- RbBe2F5 [P31m]: DFT (r2SCAN) largest squared coupling factor of the longitudinal thickness mode 3.3 %, largest d$_{33}$ over all crystal orientations 6.9 pC/N, maximum longitudinal piezoelectric stress coefficient 0.18 C/m², maximum e$_{31}$,f 0.11 C/m², maximum longitudinal piezoelectric voltage coefficient 183.2 mV m/N, (e$_{31}$,f²/ε)_max 0.3 GPa
- SrLi$_{4}$Ge$_{2}$O$_{7}$ [Cc, no. 9]: DFT (r2SCAN) largest squared coupling factor of the longitudinal thickness mode 5.1 %, largest d$_{33}$ over all crystal orientations 8.9 pC/N, maximum longitudinal piezoelectric stress coefficient 0.72 C/m², maximum e$_{31}$,f 0.82 C/m², maximum longitudinal piezoelectric voltage coefficient 101.9 mV m/N, (e$_{31}$,f²/ε)_max 8.1 GPa